DFT results

DFT (PBEsol) predicts that the (10-10) surface of CrIr2 (space group P-62m) (18.5 Å film) has a density of states within about 0.2 eV of the Fermi level of 1.023 states/eV per atom, a spin polarisation near the Fermi level of 7.77 % and a largest spin moment on one atom of 2.112 μB.
DFT (r2SCAN) predicts that orthorhombic In4GaTe4Se (space group Imm2) has an energy of formation of -0.37 eV/atom.
rev-vdW-DF2 gives an isolated sheet of trigonal TaNbCSe2 (space group P3m1) (1L nanosheet) an energy of formation of -0.80 eV/atom.
DFT-LDA gives substitutional gallium on the germanium site (Ga_Ge) (site 2 of 8) in triclinic Ge8S3SeTe4 (space group P1) (1 of 16 replaced) a calculated gap between filled and empty levels of 0.000 eV.
DFT (PBEsol) gives hexagonal Ta2BP (space group P63/mmc) (remark: without LO-TO splitting) a top optical phonon of 666 cm-1.
DFT (PBEsol) predicts that a neutral rubidium vacancy (V_Rb) (site 2 of 2) in monoclinic Rb2KTlBr4 (space group P2/m) (32-atom supercell, elemental reference states) has a defect formation energy of 4.17 eV.
PET-MAD-S 1.6 (machine-learned potential) predicts that Zr2PbC MAX phase has a volume of 18.7 Å³/atom.
DFT (r2SCAN) predicts that the (010) monoclinic PdNiGe2 surface (space group P21/m) (slab thickness = 7.0 Å) has a density of states within about 0.2 eV of the Fermi level of 0.422 states/eV per atom.
HSE12s gives the (110) surface of NbNi2Sn (space group Fm-3m) (10.8 Å film) (remark: doubtful: it includes the strain energy of another functional's geometry) a surface energy of 1.84 J/m2.
DFT (PBEsol) predicts that Sc3PdO (space group Cmcm) (remark: without LO-TO splitting) has a top optical phonon of 383 cm-1.
MS0 predicts that substitutional tungsten on the tantalum site (W_Ta) in hexagonal TaNbCAs (space group P63mc) (1 of 8 replaced) has a density of states within about 0.4 eV of the Fermi level of 0.341 states/eV per atom.
DFT (r2SCAN) predicts that Pd6Au4MgAl (space group Amm2) has a mean distance from Mg to its 12 nearest neighbours of 2.784 Å.
DFT (r2SCAN) predicts that substitutional zinc on the tantalum site (Zn_Ta) in tetragonal ditantalum silicide (space group I4/mcm) (1 of 16 replaced) has a density of states within about 0.4 eV of the Fermi level of 0.513 states/eV per atom.
DFT (PBEsol) gives the (100) monoclinic RbAgO2 surface (space group C2/c) (slab thickness = 6.5 Å) an ionization energy of 3.09 eV.
DFT (r2SCAN) gives a (110) film of PbZrF6 (about 9 Å thick, with Br for the outermost F) a calculated smallest direct gap of 4.025 eV.
DFT (r2SCAN) predicts that a slab cut parallel to the (110) plane of GdCu2In (around 9 angstroms thick, outermost gadolinium swapped out for titanium) has a work function of 4.32 eV.
DFT (PBEsol) predicts that orthorhombic Sc2CoAs (space group Amm2) has a density of states within about 0.4 eV of the Fermi level of 0.740 states/eV per atom.
DFT (PBEsol) gives the (001) tetragonal ThPt2 surface (space group I4/mmm) (slab thickness = 21.5 Å) a surface energy of 1.20 J/m2.
DFT (r2SCAN) predicts that a neutral indium vacancy (V_In) in tetragonal ordered In0.4Al0.6Sb (space group I-4m2) (30-atom supercell, elemental reference states) has a defect formation energy of 3.03 eV.
HSE12s gives tetragonal MgSc2Ni (space group P4/mmm) a calculated band gap of 0.00 eV.
DFT (r2SCAN) gives orthorhombic CsK2Au2 (space group Cmc21) a volume of 40.1 Å³/atom.
rev-vdW-DF2 gives a sheet of GaTeSiAs (space group P3m1) (2 layers) (remark: doubtful) an electron affinity of 4.73 eV.
hybrid DFT (HSE06) predicts that substitutional silicon on the phosphorus site (Si_P) (site 4 of 6) in triclinic In6AlP6As (space group P1) (1 of 12 replaced) has a substitution energy of 2.37 eV.
DFT (r2SCAN) gives the (110) cubic Pd2AgSb surface (space group Fm-3m) (slab thickness = 9.1 Å) a surface energy of 0.79 J/m2.